Within DFT-r2SCAN, a Ga atom (bonded to 4 O; 3.78 Å from the defect) at an O vacancy with one H 3.7 Å away (charge -1; as H on metal; the missing O was bonded to 1 In and 2 Zn; the metals nearest to the vacant site are In at 1.7 Å, Zn at 1.8 Å, Zn at 1.9 Å, Zn at 2.5 Å and Zn at 3.2 Å) in InGaZnO$_{4}$ (amorphous, low density, 5.24 g/cm³) (remark: such values missed their lab check; a learned potential made the glass; metals trap two of the electrons, and in HSE06 such forms are almost never as stable as charge +1) is found to have a quadrupole coupling C_Q of ⁷¹Ga of 14.2 MHz and a field-gradient asymmetry η of 0.68. A Ga atom (bonded to 4 O; 3.74 Å from the defect) at an O vacancy holding two H (charge 0; as two H on metals; the missing O was bonded to 3 Ga; nearest metals Ga at 1.9 Å, Ga at 2.1 Å, Ga at 2.6 Å, Ga at 3.0 Å and Ga at 3.4 Å) in a-GaZnO (Ga:Zn = 5:1) was studied in HSE06 on r2SCAN geometries (remark: such values missed their lab check; a learned potential made the glass), where its quadrupole coupling C_Q of ⁷¹Ga equals -23.9 MHz.